Computed values

[DFT (r2SCAN)] Ni2Te2Y7 [Imm2]: ΔEf = -0.74 eV per atom
[DFT (r2SCAN)] CoPd2Pt5 [I4/mmm]: ΔEf = -0.10 eV per atom
[r²SCAN+rVV10] Be2BiCl8Cs [R-3]: ΔEf = -1.67 eV per atom
[r²SCAN+rVV10] Bi2Mg2Ra [P-3m1]: ΔEf = -0.74 eV per atom
[r²SCAN+rVV10] ordered RbNaTe0.5S0.5 [P4mm]: ΔEf = -1.23 eV per atom
[DFT (r2SCAN)] CeCu2Sn2 [P4/nmm]: ΔEf = -0.44 eV per atom
[DFT (r2SCAN)] B2LaRhRu [F222]: ΔEf = -0.72 eV per atom
[DFT (r2SCAN)] NaSrCd2F8 [Pmmm]: ΔEf = -2.74 eV per atom
[r²SCAN+U] Cs3Mn2O4 [P21/c]: ΔEf = -1.75 eV per atom
[r²SCAN+rVV10] Sc2IBr2 [C2/m]: ΔEf = -1.46 eV per atom
[r²SCAN+rVV10] Br2ClInSn [Imm2]: ΔEf = -0.88 eV per atom
[DFT (r2SCAN)] CNiPtY2 [P4/mmm]: ΔEf = -0.74 eV per atom
[r²SCAN+rVV10] AcRbS4Si [P21/m]: ΔEf = -1.74 eV per atom
[r²SCAN+rVV10] Ba2CaSn2Sb4 [C2/m]: ΔEf = -0.77 eV per atom
[r²SCAN+rVV10] AsPSr2Zn [P21/m]: ΔEf = -1.07 eV per atom
[r²SCAN+rVV10] Ba3CuU2S9 [Cm]: ΔEf = -1.77 eV per atom